{"compound": "orthorhombic silver orthothiophosphate (Ag3PS4)", "space_group": "Pmn2_1", "system": "Ta_{Ag} (site 1 of 2), substituted fraction x = 1/12", "method": "HSE06 hybrid DFT", "ΔE_sub [eV]": 0.8}